formula; method; remark; result
interstitial H in amorphous Ga-Zn oxide (Ga:Zn = 5:1); HSE06; "a learned potential made the glass; not checked against measurements; leaves out levels buried in the valence band; some of its traps are shallow in r2SCAN, and may ionise in a larger cell"; standard deviation over sites of the filled Kohn-Sham defect level (charge -1, as a hydroxyl beside two trapped electrons) 0.50 eV
interstitial H in amorphous In-Ga-Zn oxide (In:Ga:Zn = 1:1:2); HSE06 (relaxed in HSE06); "a learned potential made the glass; not checked against measurements; leaves out levels buried in the valence band; some of its traps are shallow in r2SCAN, and may ionise in a larger cell"; standard deviation over sites of the filled Kohn-Sham defect level (charge -1, as a hydroxyl beside two trapped electrons) 0.31 eV
H at an interstitial site in amorphous InGaZnO4 formed by cooling at 3 K/ps; HISS; "a learned potential made the glass; not checked against measurements; leaves out levels buried in the valence band; some of its traps are shallow in r2SCAN, and may ionise in a larger cell"; standard deviation over sites of the filled Kohn-Sham defect level (charge -1, as a hydroxyl beside two trapped electrons) 0.59 eV
O-site vacancy in amorphous quaternary In–Ga–Zn–O, In:Ga:Zn = 5:1:3; HISS; "a learned potential made the glass; leaves out levels buried in the valence band; some of its traps are shallow in r2SCAN, and may ionise in a larger cell"; standard deviation over sites of the occupied Kohn-Sham defect level, charge 0 0.45 eV
amorphous indium zinc oxide (In:Zn = 2:1 in atomic ratio) with interstitial hydrogen; HSE06 (relaxed in HSE06); "a learned potential made the glass; not checked against measurements; leaves out levels buried in the valence band; some of its traps are shallow in r2SCAN, and may ionise in a larger cell"; standard deviation over sites of the filled Kohn-Sham defect level (charge -1, as a hydroxyl beside two trapped electrons) 0.32 eV
hydrogen interstitial in a-Ga2O3; HSE06 (relaxed in HSE06); "a learned potential made the glass; not checked against measurements; leaves out levels buried in the valence band; some of its traps are shallow in r2SCAN, and may ionise in a larger cell"; standard deviation over sites of the filled Kohn-Sham defect level (charge -1, as a hydroxyl beside two trapped electrons) 0.43 eV
an O vacancy in amorphous In-Ga oxide (In:Ga = 1:1); r²SCAN; "a learned potential made the glass; probably too shallow; leaves out levels buried in the valence band; some of its traps are shallow in r2SCAN, and may ionise in a larger cell"; standard deviation over sites of the occupied Kohn-Sham defect level, charge 0 0.34 eV
hydrogen interstitial (H_i) in a-In-Ga-Zn-O with In:Ga:Zn = 10:1:1; HSE06 (relaxed in HSE06); "a learned potential made the glass; not checked against measurements; leaves out levels buried in the valence band; some of its traps are shallow in r2SCAN, and may ionise in a larger cell"; standard deviation over sites of the filled Kohn-Sham defect level (charge -1, as a hydroxyl beside two trapped electrons) 0.31 eV
O-site vacancy in amorphous quaternary In–Ga–Zn–O, In:Ga:Zn = 4:2:3; HISS; "a learned potential made the glass; leaves out levels buried in the valence band; some of its traps are shallow in r2SCAN, and may ionise in a larger cell"; standard deviation over sites of the occupied Kohn-Sham defect level, charge 0 0.50 eV
an O vacancy in amorphous In-Ga-Zn oxide (In:Ga:Zn = 1:1:4); HSE06 (relaxed in HSE06); "a learned potential made the glass; probably too shallow; leaves out levels buried in the valence band; some of its traps are shallow in r2SCAN, and may ionise in a larger cell"; standard deviation over sites of the occupied Kohn-Sham defect level, charge 0 0.33 eV
O vacancy filled by one H in amorphous In-Ga-Zn oxide, In:Ga:Zn atomic ratio 2:3:1; HSE06; "a learned potential made the glass; not checked against measurements; leaves out levels buried in the valence band; some of its traps are shallow in r2SCAN, and may ionise in a larger cell"; standard deviation over sites of the occupied Kohn-Sham defect level, charge -1 0.41 eV
O vacancy filled by one H in amorphous In-Ga-Zn oxide, In:Ga:Zn atomic ratio 3:1:2; HSE06 (relaxed in HSE06); "a learned potential made the glass; not checked against measurements; leaves out levels buried in the valence band; some of its traps are shallow in r2SCAN, and may ionise in a larger cell"; standard deviation over sites of the occupied Kohn-Sham defect level, charge -1 0.32 eV
amorphous indium zinc oxide (In:Zn = 1:1 in atomic ratio) with interstitial hydrogen; HSE06; "a learned potential made the glass; not checked against measurements; leaves out levels buried in the valence band; some of its traps are shallow in r2SCAN, and may ionise in a larger cell"; standard deviation over sites of the filled Kohn-Sham defect level (charge -1, as a hydroxyl beside two trapped electrons) 0.38 eV
an O vacancy in amorphous In-Ga-Zn oxide (In:Ga:Zn = 4:1:1); DD-PBE0; "a learned potential made the glass; may be too deep; leaves out levels buried in the valence band; some of its traps are shallow in r2SCAN, and may ionise in a larger cell"; standard deviation over sites of the occupied Kohn-Sham defect level, charge 0 0.38 eV
O-site vacancy in amorphous quaternary In–Ga–Zn–O, In:Ga:Zn = 3:1:1; HSE06 (relaxed in HSE06); "a learned potential made the glass; probably too shallow; leaves out levels buried in the valence band; some of its traps are shallow in r2SCAN, and may ionise in a larger cell"; standard deviation over sites of the occupied Kohn-Sham defect level, charge 0 0.34 eV
interstitial H in amorphous In-Zn oxide (In:Zn = 1:5); DD-PBE0; "a learned potential made the glass; not checked against measurements; leaves out levels buried in the valence band; some of its traps are shallow in r2SCAN, and may ionise in a larger cell"; standard deviation over sites of the filled Kohn-Sham defect level (charge -1, as a hydroxyl beside two trapped electrons) 0.39 eV
an O vacancy in amorphous In-Ga oxide (In:Ga = 1:2); r²SCAN; "a learned potential made the glass; probably too shallow; leaves out levels buried in the valence band; some of its traps are shallow in r2SCAN, and may ionise in a larger cell"; standard deviation over sites of the occupied Kohn-Sham defect level, charge 0 0.38 eV
hydrogen interstitial (H_i) in a-In-Ga-Zn-O with In:Ga:Zn = 3:2:1; HSE06 (relaxed in HSE06); "a learned potential made the glass; not checked against measurements; leaves out levels buried in the valence band; some of its traps are shallow in r2SCAN, and may ionise in a larger cell"; standard deviation over sites of the filled Kohn-Sham defect level (charge -1, as a hydroxyl beside two trapped electrons) 0.28 eV
amorphous gallium zinc oxide (Ga:Zn = 2:1 in atomic ratio) with interstitial hydrogen; HSE06 (relaxed in HSE06); "a learned potential made the glass; not checked against measurements; leaves out levels buried in the valence band; some of its traps are shallow in r2SCAN, and may ionise in a larger cell"; standard deviation over sites of the filled Kohn-Sham defect level (charge -1, as a hydroxyl beside two trapped electrons) 0.43 eV
substitutional H on an O site in amorphous indium zinc oxide (In/Zn = 1/2); HSE06; "a learned potential made the glass; not checked against measurements; leaves out levels buried in the valence band; some of its traps are shallow in r2SCAN, and may ionise in a larger cell"; standard deviation over sites of the occupied Kohn-Sham defect level, charge -1 0.39 eV
an O vacancy holding one H in amorphous Ga-Zn oxide (Ga:Zn = 1:2); r²SCAN; "a learned potential made the glass; not checked against measurements; leaves out levels buried in the valence band; some of its traps are shallow in r2SCAN, and may ionise in a larger cell"; standard deviation over sites of the occupied Kohn-Sham defect level, charge -1 0.34 eV
O vacancy filled by one H in amorphous In-Ga-Zn oxide, In:Ga:Zn atomic ratio 2:1:1; r²SCAN; "a learned potential made the glass; not checked against measurements; leaves out levels buried in the valence band; some of its traps are shallow in r2SCAN, and may ionise in a larger cell"; standard deviation over sites of the occupied Kohn-Sham defect level, charge -1 0.28 eV
O vacancy filled by one H in amorphous In-Ga-Zn oxide, In:Ga:Zn atomic ratio 5:1:6; r²SCAN; "a learned potential made the glass; not checked against measurements; leaves out levels buried in the valence band; some of its traps are shallow in r2SCAN, and may ionise in a larger cell"; standard deviation over sites of the occupied Kohn-Sham defect level, charge -1 0.20 eV
O-site vacancy in amorphous quaternary In–Ga–Zn–O, In:Ga:Zn = 2:1:3; DD-PBE0; "a learned potential made the glass; may be too deep; leaves out levels buried in the valence band; some of its traps are shallow in r2SCAN, and may ionise in a larger cell"; standard deviation over sites of the occupied Kohn-Sham defect level, charge 0 0.42 eV
amorphous indium gallium oxide (In:Ga = 3:1 in atomic ratio) with interstitial hydrogen; HSE06; "a learned potential made the glass; not checked against measurements; leaves out levels buried in the valence band; some of its traps are shallow in r2SCAN, and may ionise in a larger cell"; standard deviation over sites of the filled Kohn-Sham defect level (charge -1, as a hydroxyl beside two trapped electrons) 0.37 eV
an O vacancy holding one H in amorphous In-Ga-Zn oxide (In:Ga:Zn = 1:3:2); HSE06 (relaxed in HSE06); "a learned potential made the glass; not checked against measurements; leaves out levels buried in the valence band; some of its traps are shallow in r2SCAN, and may ionise in a larger cell"; standard deviation over sites of the occupied Kohn-Sham defect level, charge -1 0.42 eV
amorphous indium zinc oxide (In:Zn = 5:1 in atomic ratio) with interstitial hydrogen; HSE06 (relaxed in HSE06); "a learned potential made the glass; not checked against measurements; leaves out levels buried in the valence band; some of its traps are shallow in r2SCAN, and may ionise in a larger cell"; standard deviation over sites of the filled Kohn-Sham defect level (charge -1, as a hydroxyl beside two trapped electrons) 0.22 eV
substitutional H on an O site in amorphous gallium zinc oxide (Ga/Zn = 1/1); DD-PBE0; "a learned potential made the glass; not checked against measurements; leaves out levels buried in the valence band; some of its traps are shallow in r2SCAN, and may ionise in a larger cell"; standard deviation over sites of the occupied Kohn-Sham defect level, charge -1 0.54 eV
O vacancy filled by one H in amorphous In-Ga-Zn oxide, In:Ga:Zn atomic ratio 1:3:6; HISS; "a learned potential made the glass; not checked against measurements; leaves out levels buried in the valence band; some of its traps are shallow in r2SCAN, and may ionise in a larger cell"; standard deviation over sites of the occupied Kohn-Sham defect level, charge -1 0.54 eV